{"compound": "BaZn2Si2O7", "space_group": "Cmcm, No. 63", "system": "sheared by +3% between the [100] and [001] axes", "method": "DFT (r2SCAN)", "hole mass (harmonic mean over directions) [m_e]": 2.610, "median energy of the optical transitions [eV]": 11.96, "energy relative to the unstrained cell [meV/atom]": 2.098, "shear stress [GPa]": 1.612}
{"compound": "SiP2O7", "space_group": "P6_3/m, No. 176", "system": "under biaxial strain of +2% in the (0001) plane, other dimensions fixed", "method": "WC", "remark": "doubtful", "hole mass (harmonic mean over directions) [m_e]": 1.792}
{"compound": "Sc2C2N4O", "space_group": "C2/c, No. 15", "method": "DFT (PBEsol)", "remark": "doubtful", "hole mass (harmonic mean over directions) [m_e]": 1.642}
{"compound": "NaCdI3", "space_group": "R-3", "system": "+1% biaxial strain in the (0001) plane", "method": "PBEsol+D3(BJ)", "hole mass (harmonic mean over directions) [m_e]": 1.193}